First-principles data

monoclinic HfO2 (space group P21/c), Sc on Hf's site next to W on Hf's site, charge +2, spin 1/2, about C1 symmetry, nucleus: W with 7 O at 1.85 to 2.25 Å, part of the defect, 3.66 Å from the atom with the most spin by PBEsol on HSE06 geometries → integrated spin magnetization in the atom's Voronoi volume -0.004 electrons